First-principles data

* zincblende boron nitride, vacancy-carbon pair (V_N–C_N), charge -1, spin 1/2, about Cs symmetry, nucleus: B with 4 N at 1.54 to 1.57 Å, 5.16 Å from the atom with the most spin, mean of 2 alike: r2SCAN on HSE06 geometries quadrupole coupling eQVzz/h of ¹¹B -0.31 MHz, net spin on the atom (in its Voronoi cell) 0.009 electrons